Simulation summary

gaseous WCl5(NMe3), name: pentachloro(trimethylamine)tungsten by ωB97M-V//ωB97X-D3(BJ) → W 5d share of the extra electron's orbital in the relaxed anion 69 %, Cl 3p share of the extra electron's orbital in the relaxed anion 27 %, root-mean-square radius of the extra electron's orbital in the relaxed anion 1.7 Å